Simulation summary

Crystal  Symmetry  System  Method  Remark  Result
Ag3(NO3)2(N3)  Cmc21  electrons  r²SCAN + SOC  -  Seebeck coefficient (1e+18 cm⁻³ doping, 600 K) -734 μV K⁻¹; Seebeck coefficient (1e+19 cm⁻³ doping, 600 K) -536 μV K⁻¹; Seebeck coefficient (1e+20 cm⁻³ doping, 600 K) -338 μV K⁻¹; Seebeck coefficient (1e+21 cm⁻³ doping, 600 K) -148 μV K⁻¹
Sr2GeS4  P21/m  hole-type charge carriers  HSE06 + SOC  -  Seebeck coefficient (1e+18 cm⁻³ doping, 600 K) 636 μV K⁻¹; Seebeck coefficient (1e+19 cm⁻³ doping, 600 K) 438 μV K⁻¹; Seebeck coefficient (1e+20 cm⁻³ doping, 600 K) 245 μV K⁻¹; Seebeck coefficient (1e+21 cm⁻³ doping, 600 K) 77 μV K⁻¹
ordered AlAs0.5P0.5  I-42d  electrons as charge carriers  r²SCAN + SOC  -  Seebeck coefficient (1e+18 cm⁻³ doping, 600 K) -550 μV K⁻¹; Seebeck coefficient (1e+19 cm⁻³ doping, 600 K) -353 μV K⁻¹; Seebeck coefficient (1e+20 cm⁻³ doping, 600 K) -169 μV K⁻¹; Seebeck coefficient (1e+21 cm⁻³ doping, 600 K) -50 μV K⁻¹
CaCd2As2  P-3m1  electrons as charge carriers  r²SCAN + SOC  The undoped crystal's own electrons and holes change the coefficient by 10 μV/K or more up to 10¹⁸ per cm³ at 900 K, and the second set's often at heavier doping and lower temperature too. Those values hang on the gap, and on giving electrons and holes the same relaxation time. r2SCAN usually makes a gap too narrow. HSE06 gives these bands a gap of 0.87 eV  Seebeck coefficient (1e+18 cm⁻³ doping, 600 K) -331 μV K⁻¹; Seebeck coefficient (1e+19 cm⁻³ doping, 600 K) -176 μV K⁻¹; Seebeck coefficient (1e+20 cm⁻³ doping, 600 K) -88 μV K⁻¹